{"formula": "diamond-cubic germanium", "sg": "Fd-3m", "case": "Bi_Ge–S_Ge, at the measured lattice, charge -1, Cs symmetry, atom: the defect's S, with 2 Ge as neighbours", "xc": "r2SCAN", "∠(Ge–S–Ge) [deg]": 135}
{"formula": "zinc-blende GaAs", "sg": "F-43m", "case": "Cr on Ga's site, in its lowest form at each charge", "xc": "HSE06", "algebraically smallest eigenvalue of Pij, the elastic dipole tensor, in the 0 charge state (positive if the crystal expands) [eV]": -1.9, "middle principal value of the elastic dipole tensor Pij at q = 0 (positive = expands the crystal) [eV]": -1.4, "elastic dipole tensor, max. principal value (q = 0, > 0 for expansion) [eV]": 4.9}
{"formula": "MFM capacitor at V = 0 (film: Pca21 HfO2 (001), both electrodes: TiN (111) with Ti termination)", "case": "8 cation planes thick, rock-salt TiN strained to fit the film, abrupt single-domain model, polarization counted from cubic fluorite, with 1/2 O removed for each outermost cation at its top interface, polarized toward the top interface, at the interface that the polarization points away from", "xc": "r²SCAN+rVV10", "remark": "not checked against measurements", "vertical distance between the outermost film cations and the electrode's surface plane [angstrom]": 2.75, "buckling of the interfacial electrode plane [angstrom]": 0.18, "area-normalized Bader charge of the adjacent half-electrode [e/nm²]": 6.22, "mean Bader charge on the outermost oxygen atoms of the film [e]": -1.40, "z(outermost O) − z(outermost cations) in the film (z pointing outward) [angstrom]": 1.64}
{"formula": "wurtzite GaN with Zn on 8.33% of the cation sites and Ge on 8.33% of the cation sites", "case": "stress-free, one quasi-random Ga40Zn4Ge4N48 cell, lowest unconstrained path found for polarization reversal in 48 formula units", "xc": "LDA", "remark": "not checked against measurements", "ferroelectric switching barrier [meV per formula unit]": 114.4}
{"formula": "rhenium cluster containing 5 atoms on alpha-cristobalite SiO2(101), single silanol density 4.9 per nm²", "case": "lowest form found, unreacted with the surface", "xc": "PBEsol", "remark": "the same calculation in r2SCAN+rVV10 missed its lab check; may include a change of the surface itself; rests on an intact structure that is metastable against reacting with the surface", "binding energy per atom relative to isolated adatoms (positive = bound) [eV]": 4.33, "energy cost of splitting off one atom as an isolated adatom [eV]": 5.46, "energy per metal atom referenced to the bulk phase of the metal [eV]": 4.11, "cluster binding energy per atom with respect to atoms in vacuum (> 0 if bound) [eV]": 4.68, "E_frag (3 + 2 atoms, fragments adsorbed) [eV]": 6.31}
{"formula": "gas-phase insertion Pt(MeCp)(CH3)3 + GeH2 → Pt(GeH2CH3)(MeCp)(CH3)2", "xc": "ωB97M-V//ωB97X-D3(BJ)", "remark": "this method missed its lab check on activation energies; part of the path wasn't followed, so the barrier may be higher", "enthalpy barrier at 298 K with respect to the free reactants on the singlet potential energy surface [kJ mol⁻¹]": -3.7}
{"formula": "wurtzite aluminium nitride", "case": "Be_Al–Ti_Al, charge +1, spin 1/2, about Cs symmetry, nucleus: N with 4 Al at 1.89 Å, 2.89 Å from the atom with the most spin", "xc": "PBEsol on HSE06 geometries", "a_iso(¹⁴N) [MHz]": 2.36, "¹⁴N anisotropic hyperfine constant b (A∥ = a + 2b) [MHz]": 3.17, "¹⁴N nuclear quadrupole coupling constant [MHz]": 0.34, "Voronoi atomic spin population ρ [electrons]": 0.059}
{"formula": "Au", "sg": "Fm-3m", "case": "free-standing 0.71 nm thick (111) film, 3 atomic layers, with 6.8 N atoms/nm² adsorbed in an ordered layer on the top face", "xc": "r2SCAN", "remark": "the adsorbed layer is unstable against desorbing as molecules", "relaxed interlayer distance between layers 1 and 2 from the top [angstrom]": 2.417, "relaxed interlayer distance between layers 2 and 3 from the top [angstrom]": 2.379}
{"formula": "isolated Pt adatom on Pt(111) with 0.25 ML N", "xc": "r²SCAN+rVV10", "remark": "not checked against measurements; the program warned about an electronic state; the added element's arrangement is assumed", "adatom migration barrier for hopping in the most favourable direction [eV]": 0.388}
{"formula": "NiSi(010) (clean surface, Pnma indexing, b = shortest axis)", "case": "F atom (bonded to S, and to Ni of the surface) of intact adsorbed SF4, coverage 0.89 per nm²", "xc": "RPBE ΔSCF on r²SCAN+rVV10 geometries", "remark": "not checked against measurements; the thin slab distorts; the surface is metastable, as it has a lower form; at best metastable, as a reacted form is lower", "F 1s XPS chemical shift from F in the 1.66 Å F–S bond of gas-phase SF4 (work function of the adsorbate-free surface added) [eV]": -4.26}
{"formula": "ordered AlSb0.75As0.25", "sg": "P-43m", "case": "Bi_Sb, an ordered alloy, in the growth that favours it most, with chemical potentials relative to the elements of 0 eV for Bi and -0.48 eV for Sb", "xc": "r²SCAN+rVV10 with HSE06 band edges", "remark": "not checked against measurements", "formation energy (charge 0, Fermi level at VBM) [eV]": 0.12, "energy of defect formation with the Fermi level at the gap centre [eV]": 0.12}
{"formula": "gas-phase abstraction Ti(N(CH3)2)2Cl2 + H → Ti(N(CH3)2)2Cl + HCl", "xc": "r²SCAN-D4//ωB97X-D3(BJ)", "remark": "the same calculation in ωB97M-V missed its lab check on activation energies; the saddle lies below the separated products; a lower saddle may exist", "enthalpy of activation at 298 K (doublet pathway, from separated reactants) [kJ mol⁻¹]": 24.3}
{"formula": "the reaction CH3CH(CH2)NH2* → CH2CH(CH2)NH2* + H* on Al-terminated NiAl(100)", "xc": "rev-vdW-DF2", "remark": "not checked against measurements", "ΔE of reaction with adsorbates at infinite separation [eV]": -0.37}
{"formula": "bare Ag(111) following fluorine adsorption, 10.4 × 10¹⁴ cm⁻² F added", "case": "0.86 nm² cell", "xc": "r²SCAN+rVV10", "remark": "a rebuilt layer, which a real surface needn't reach", "number of broken back bonds per cell": 11}
{"formula": "m-zirconium oxide", "case": "Nb_Zr–Sc_Zr, charge -1, spin 1/2, about C1 symmetry, nucleus: O with 1 Nb at 2.04 Å and 2 Zr at 2.05 to 2.18 Å, 2.04 Å from the atom with the most spin", "xc": "HSE06", "¹⁷O principal hyperfine coupling constant (smallest in magnitude) [MHz]": -4.18, "intermediate-magnitude principal value of the ¹⁷O hyperfine tensor [MHz]": 5.11, "principal component of A(¹⁷O) with the largest absolute value [MHz]": 5.87, "core contribution to the ¹⁷O Fermi contact term [MHz]": 0.77}
{"formula": "shorted MIM capacitor with a wurtzite Al0.67Sc0.33N(0001) dielectric and Mo(110) electrodes", "case": "8 cation planes thick, ordered alloy with zigzag chains of the rarer cation, bcc Mo strained to fit the film, abrupt single-domain model, with Al in place of the metal of the electrode's first plane at its top interface, polarized away from the top interface, at the interface that the polarization points toward", "xc": "r²SCAN+rVV10", "remark": "not checked against measurements; an electrode reconstructed", "vertical distance between the outermost film cations and the electrode's surface plane [angstrom]": 2.58, "buckling of the interfacial electrode plane [angstrom]": 0.44, "area-normalized Bader charge of the adjacent half-electrode [e/nm²]": -3.23, "mean Bader charge on the outermost nitrogen atoms of the film [e]": -2.21, "z(outermost N) − z(outermost cations) in the film (z pointing outward) [angstrom]": -0.30}